DFT results

## Pb5S2SeTe2 (Imm2)
HSE results
volume: 30.3 Å³/atom

## monoclinic BiSbSe2Cl2 (Pm, no. 6)
DD-r²SCANH results
theoretical band gap: 1.72 eV

## cubic AlIrMn2 (F-43m, no. 216)
r²SCAN+rVV10 results
energy of formation: -0.53 eV/atom

## tetragonal Ga2PdPtCa (I-4m2, no. 119), Ge(Ga) center, 1 in 10
HSE results
remark: doubtful: it includes the strain energy of another functional's geometry
substitution energy: 0.08 eV

## orthorhombic tantalum dioxyfluoride (Imma, no. 74), Nb(Ta) center, 1 in 8
MACE-MPA-0 (machine-learned potential) results
substitution energy: 1.14 eV

## SbVO4 (Pbcn)
HSE results
remark: doubtful: two programs disagree under PBEsol
lattice constant b: 12.34 Å

## tetragonal InNbTi2(1 1 0) slab (P4/mmm, no. 123), 9.4 Å film
MS1 results
remark: doubtful: it includes the strain energy of another functional's geometry
surface energy: 1.85 J/m2

## In5Sn (R32)
HSE results
remark: doubtful
density of states within about 0.4 eV of the Fermi level: 0.484 states/eV per atom

## orthorhombic AgScBaS2Se (Cmcm, no. 63), Mg(Ag) center, 1 in 6
vdW-DF2 results
remark: doubtful: it includes the strain energy of another functional's geometry
substitution energy: -1.82 eV

## trigonal AlIn2Sc3N6 (P-3m1, no. 164), neutral Al(In) center, 36-atom cell, from the pure elements
r²SCAN results
defect formation energy: -2.47 eV

## Pb5CdS6 (C2/m), (010) surface, 6.2 Å film
HISS results
electron affinity: 4.29 eV

## IrSn2 (Fm-3m), V substituting for Sn, 1 in 16
TPSS results
density of states within about 0.4 eV of the Fermi level: 0.427 states/eV per atom

## orthorhombic ScLaC (Pmmn, no. 59), Ba(La) center, 1 in 12
GGA-PBEsol results
substitution energy: 0.73 eV

## TaFePt2 (I4/mmm), (100) surface, 7.7 Å film
HSE results
remark: doubtful: it includes the strain energy of another functional's geometry
surface energy: 2.66 J/m2

## rhombohedral GaZnRu2Sc4(11-20) slab (R-3m, no. 166), 9.1 Å film
GGA-PBEsol results
work function: 3.75 eV

## hexagonal GaCu3Mg2 (P6_3/mmc, no. 194)
SevenNet-l3i5 (machine-learned potential) results
bulk modulus: 92 GPa